Calculated properties

With GGA-PBEsol, we obtain for tetragonal SrFeCO2 [P4/mmm, tetragonal] (uniaxial strain ε = -1.5% along [001]) an average Poisson strain of 0.284 %.
Calculations on anatase TiO2 [I41/amd, tetragonal] with GGA-PBE yield a static dielectric constant of 59.4. In experiments on TiO2 (I41/amd), the static permittivity is 30 (anatase).
With GGA-PBE, we obtain for rhombohedral lithium manganese sulfide (LiMnS2) [R-3m, rhombohedral] (biaxially strained by -0.75% in the (10-10) plane) (remark: not the ground state) a unit cell dimension c of 17.96 angstrom, a density ρ of 3.249 g/cm3, a ⟨dNN⟩ of 2.484 angstrom, a smallest first-neighbour distance of manganese of 2.445 angstrom, a maximum distance from Mn to its first-shell neighbors of 2.468 angstrom and a perpendicular strain ε⊥ along the (10-10) normal of 0.524 %.
With rVV10, we obtain for monoclinic tin cadmium oxide (Sn5Cd3O8) [Cm, monoclinic] a calculated lowest direct band-gap energy E_dir of 0.629 eV.
Calculations on tetragonal Ag-Cu-Zn compound AgCuZn2 [P4/mmm, tetragonal] (uniaxial strain ∥ [110]: +4.5%, transverse dimensions constant) with GGA-PBEsol yield a density of electronic states g(E) within roughly 0.2 eV on either side of the Fermi level of 0.249 states/eV per atom, an average Fermi velocity of 11.97 10⁵ m/s, a ΔE vs. the undeformed cell of 16.41 meV/atom and a longitudinal stress in uniaxial tension (+) or compression (−) of 8.569 GPa.
Calculations on trigonal Ti6C5N [P-3m1, trigonal] with SevenNet-0 (machine-learned potential) yield a lowest zone-centre optic mode frequency (negative when imaginary) of 100.2 cm⁻¹.
Calculations on trigonal barium strontium mercury phosphide (BaSrHgP2) [P3m1, trigonal] with LDA (remark: doubtful: it includes the strain energy of another functional's geometry) yield a formation energy from the elements of -0.90 eV atom⁻¹.
Calculations on Pb2ZrTiO6 [Amm2] (+1.5% biaxial strain in the (001) plane) with GGA-PBEsol (remark: doubtful) yield an average electron effective mass of 0.46 m0.